Computed values

3R-tungsten(IV) sulfide, two-dimensional structure, 3-layer slab
functional: PBE+D3(BJ)
average electron effective mass: 0.64 m0

K4HgP2 in R-3m, no. 166
functional: WC
remark: doubtful: it includes the strain energy of another functional's geometry
formation energy: -0.38 eV atom⁻¹

MnBi2Te4 in R-3m, no. 166, two-dimensional structure, 2-layer slab
functional: r²SCAN+rVV10
remark: not the ground state
electron affinity: 3.98 eV

Ti2MoAl in Fm-3m, (110) surface, 6.7 Å film
functional: PBEsol
E_vac − E_F: 4.55 eV

CaLiAs in P-62m, no. 189
functional: HSE06@PBE
theoretical min. direct gap: 2.165 eV

Sc3In2GaN6 in P2/m, no. 10
functional: PBE0
remark: doubtful: it includes the strain energy of another functional's geometry
alloy formation enthalpy from the P2/m parent compounds ScInN2 and ScGaN2: 25.93 meV/atom

K2PtC2 in P-3m1, no. 164, (11-20)-oriented surface, slab thickness = 7.6 Å
functional: PBEsol
surface energy σ: 0.40 J m⁻²

SiGe in Amm2, no. 38, (010)-oriented surface, 5.9-Å-thick slab passivated with hydrogen
functional: HSE06
theoretical min. direct gap: 2.096 eV

In4Br3Cl, two-dimensional structure
functional: BLYP
remark: doubtful: the cell and its end members may not have kept one structure
ΔE_mix vs. isostructural 2D InCl and 2D InBr: 3.502 meV/atom

AlGa2B3P6 in Cm, no. 8
functional: PBE
directional harmonic mean hole mass ⟨1/m_h*⟩⁻¹: 0.291 m0
modulus of rigidity (Hill average): 75.36 GPa
aggregate Young's modulus Y (VRH): 181.6 GPa
highest phonon frequency at q = 0 for the cell used in the calculation: 706.7 1/cm
alloy formation enthalpy from the R3m parent compounds GaBP2 and AlBP2: 0.367 meV/atom
Poisson's ratio (Voigt–Reuss–Hill average): 0.205

MnP-type ZrTe in Pnma, (010) surface, 7.5 Å film
functional: PET-OMat-S (machine-learned potential)
surface energy σ: 0.85 J m⁻²

BaZn2As2, (101)-oriented film, ~8 Å thick, indexed on the ordered crystal's axes, outermost As replaced by Bi
functional: r²SCAN+D4
E_vac − E_F: 3.65 eV

MgGeTiSnO6 in R3, no. 146
functional: PBEsol+U
average electron effective mass: 0.68 m0

Cd2As3P in C2, no. 5
functional: r2SCAN
density: 5.396 g/cm³
mean NN distance: 2.444 Å
lattice parameter a: 9.079 Å
unit cell dimension b: 8.107 Å
lattice parameter c: 4.655 Å
conventional unit-cell parameter β: 120.3 °

Sb4S3Te3 in Cm, no. 8, two-dimensional structure, 1-layer slab
functional: HSE06@PBE
remark: doubtful
ionization potential (IP): 5.92 eV

KNa2AuO2 in Pnnm, (001) surface, 7.9 Å film
functional: PBE
surface energy σ: 0.56 J m⁻²